First-principles data

formula & system & theory & remark & loss of infrared intensity per cell, expressed as that of a single line of equal height [km/mol] \\
\hline
hydroxyl-terminated monoclinic HfO$_{2}$($\bar{1}$11) with 2.3 terminal and 2.3 bridged OH per nm² & loss peak (mostly the bend of OH bonded to two Hf) in the infrared difference spectrum (after less before, reacting groups only, field normal to the surface, 20 cm-1 line width) of the step O-H* + HfBr4 → O-HfBr3* + HBr, 1.3 nm² cell & r2SCAN+rVV10 & not checked against measurements; the product may have lower forms & 1.5 \\
dried amorphous SiO2, with strained, exposed Si and 1.4 free OH per nm² & loss peak (mostly the O-H stretch of OH bonded to Si) in the infrared difference spectrum (after less before, reacting groups only, field normal to the surface, 20 cm-1 line width) of the step O-H* + SiMe3(NMe2) → O-SiMe3* + HNMe2, 1.5 nm² cell & r2SCAN+rVV10 & not checked against measurements; one small patch, and a learned potential made the glass; the product may have lower forms & 5.3 \\